DFT results

Ta2MnFe3(0001) surface [P6_3/mmc, hexagonal]; RPBE; CO adsorption energy using the revised PBE functional of Hammer, Hansen and Nørskov -1.95 eV
Sr2As2S5 [Pca2_1, orthorhombic]; r2SCAN+rVV10; E_f -1.24 eV per atom
V2MoRu [Fm-3m, cubic]; PBEsol; rigidity modulus 121 GPa; Young's modulus E 316 GPa
BiCu16Al15Se16S16 [C2]; r2SCANh; computed Eg 2.20 eV
Mn3Pd7 [Cmmm], (511) surface; r2SCAN (remark: on (511), S next to Mn and Pd, H to Pd); E_ads(dissociated H2S, adjacent fragments, r2SCAN) -1.51 eV
Y3Cu11(010) surface [Immm, orthorhombic]; r2SCAN; E_surf 1.40 J m⁻²
NdMn4Si2(010) surface [Cmmm, orthorhombic]; r2SCAN; Ead of H using r²SCAN -0.27 eV; Ead of N using r²SCAN -1.33 eV; r2SCAN adsorption energy of H relative to that of N 1.06 eV
K4UO5 [P-1, triclinic]; DD-r2SCANH with spin-orbit coupling; computed Eg 5.58 eV
CON2S2 [P2_12_12_1, orthorhombic]; r2SCAN+rVV10; D_calc 1.94 g/cm^3; decomposition energy (negative if stable) 551 meV/atom; energy of cohesion 4.19 eV per atom
Ca3Pd4As4(121) surface [Immm, orthorhombic]; r2SCAN; E_vac − EF 3.85 eV
LaCu [Pnma]; r2SCAN; E_f -0.17 eV per atom
As2Te2Se [R-3m]; rev-vdW-DF2; computed Eg 0.33 eV [expt.: As2Te2Se (amorphous): optical gap = 0.83 eV (298 K, glass; edge at 15% transmission, 0.178 cm thick (absorption about 8 cm-1), optical transmission)]
K2Cu2ZrS4 [C2/m]; r2SCAN; computed Eg 0.13 eV
IrO3 [R-3c, rhombohedral], B_{i} defect; r2SCAN; B binding energy (one added atom) 6.04 eV; partial atomic volume of a single added B atom 2.0 Å3; change in total magnetic moment of the cell on adding one B atom 0.00 Bohr magnetons
Li4Ta3NbO12(10-14) surface [R3, rhombohedral]; r2SCAN; E_surf 1.02 J m⁻²
BaHCl3 [P2_1/c, monoclinic]; r2SCAN+rVV10; rigidity modulus 9 GPa; Young's modulus E 23 GPa
Sc2(SeO3)(SeO4)(TeO3) [P2_1/c, monoclinic]; r2SCAN+rVV10; E_f -1.94 eV per atom
InNbO4 [C2/m]; r2SCAN; E_f -2.46 eV per atom
Zn16Ti7SnO32 [C2]; r2SCANh; E_f -2.31 eV per atom
Y3MoO6 [R-3, rhombohedral]; r2SCAN; D_calc 5.39 g/cm^3; decomposition energy (negative if stable) 90 meV/atom; energy of cohesion 6.84 eV per atom
Al2SeO6 [P4_2/mnm, tetragonal]; HSEsol; E_f -2.08 eV per atom
Dy4Se7 [Pban, orthorhombic]; r2SCAN; D_calc 7.60 g/cm^3; decomposition energy (negative if stable) 61 meV/atom; DOS at EF 0.22 per eV per atom
Tl2ZrTe3 [P2_1/m, monoclinic]; G₀W₀@r2SCAN; computed fundamental band gap from G₀W₀ 0.47 eV
Fe3Co4Ga [P4/mmm, tetragonal]; r2SCAN; rigidity modulus 115 GPa; Young's modulus E 291 GPa